## Al2Ge2O7 (space group C2/c), (001) facet, d_slab = 4.6 Å
DFT-PBEsol results
electron affinity: 3.42 eV

## cubic magnesium germanide, (111) facet, d_slab = 3.7 Å
PBEsol+D3(BJ) results
electron affinity: 2.88 eV